Simulation summary

TlHg2LiSe4 (space group I-42m)
functional: SevenNet-0+D3(BJ) (machine-learned potential)
E_f: -0.4 eV per atom

Bi2GaIn (space group P3m1)
functional: SCAN
E_f: 0.0 eV per atom

La2AuCdSi2 (space group P-6m2)
functional: DFT (PBEsol)
E_f: -0.7 eV per atom

Co8RhIr (space group P3m1)
functional: SevenNet-0 (machine-learned potential)
E_f: 0.0 eV per atom

Mg2PtSn (space group Cmc21)
functional: MACE-MPA-0 (machine-learned potential)
E_f: -0.6 eV per atom

YLaRb2Te4 (space group P2/m)
functional: DFT (PBEsol)
E_f: -1.4 eV per atom

FeCo2Zn (space group Fm-3m)
functional: DFT (r2SCAN)
E_f: -0.1 eV per atom

NbAlCa2O6 (space group C2/m)
functional: DFT (PBEsol)
E_f: -3.1 eV per atom

Bi2Ni2Pd2Zr3Sb2 (space group Pm)
functional: DFT (r2SCAN)
E_f: -0.6 eV per atom

Al3In3P2Sb3As (space group P1)
functional: MACE-MPA-0 (machine-learned potential)
E_f: -0.2 eV per atom

Pt8AgAu (space group P2/m)
functional: DFT (r2SCAN)
E_f: 0.0 eV per atom

GaPtHfLi (space group F-43m)
functional: rSCAN
E_f: -0.9 eV per atom